We ran DFT (PBEsol) on a (001) superlattice of anatase TiO2 and ZrO2 (1 and 1 cation planes in turn, stress-free, space group C2, the ideal anatase cell's axes a ≤ b) (remark: not checked against measurements) and found that its mean polar off-centring of titanium along the a axis is 0.116 Å, its average Ti polar off-centering along b is 0.116 Å and its mean polar off-centring of titanium along the c axis is 0.000 Å.
When an In atom (neighbours O at 2.10, 2.18, 2.18, 2.20, 2.29 and 2.39 Å; nearest metal In at 3.20 Å; 5.14 Å from the defect) at an O vacancy (charge +1; the missing O was bonded to 3 In and 1 Zn; nearest metals In at 1.9 Å, Zn at 2.2 Å, In at 2.3 Å, In at 2.4 Å and Ga at 3.3 Å) in a-In–Ga–Zn–O with cation ratio In:Ga:Zn = 2:1:1 is calculated with LAK on r2SCAN geometries (remark: a learned potential made the glass; this form is never the stable one in HSE06), the s-projected atomic spin population (PAW sphere) is 0.002 electrons, the p-orbital spin population in the atom's PAW sphere is 0.000 electrons and the spin-up minus spin-down d occupation in the atom's PAW sphere is 0.000 electrons.